DFT results

Formula, Space group, System, Method, Result, experiment
ilmenite-type MgSiO3, -, [1-100] axis strained uniaxially by -1.5%, DFT-LDA, calculated smallest direct gap 6.417 eV, "unstrained MgSiO3 (enstatite, Pbca): band gap = 8.8 eV (300 K, normal-incidence specular reflectance)"
8H-SiC, -, -, HSE06 hybrid DFT, calculated smallest direct gap 3.883 eV; hole mass (harmonic mean over directions) 0.588 m_e, "SiC (3C, F-43m): smallest direct gap = 6.0 eV (298 K); SiC (4H, P63mc): hole mass = 1 m_e (300 K)"
2H-YCuO2, P63/mmc, "biaxial ε∥ = -2.4%, (10-10) plane", MVS, calculated smallest direct gap 2.961 eV, -
Pb3CdSe4, I4/mmm, at a pressure of 6 GPa, mBJ, calculated smallest direct gap 0.489 eV, -
ordered Cd0.6Hg0.4Te, Imm2, -, evGW@r2SCAN, calculated smallest direct gap 0.781 eV, -
C7H8N4Te, P21, -, HSE06+D3(BJ), calculated smallest direct gap 2.379 eV, -
InB3N4, Cm, -, revPBE0, calculated smallest direct gap 2.633 eV, -
ordered Ga0.2Al0.8N, I4/m, [100] axis strained uniaxially by -3%, DD-r2SCANH, calculated smallest direct gap 6.085 eV, -
Cs4Rb4ZnHgBi4, C2/m, -, DD-RSH-CAM, calculated smallest direct gap 1.362 eV, -
PbCdSe2, P63mc, [11-20] axis strained uniaxially by -4.5%, rev-vdW-DF2, calculated smallest direct gap 0.965 eV, -
MgAgAlSe3, Cm, "under uniaxial strain of -3% in the [010] direction, other dimensions fixed", DFT (PBEsol), calculated smallest direct gap 0.863 eV, -
RbK4CuSb2, R-3m, -, M06-HF, calculated smallest direct gap 5.476 eV, -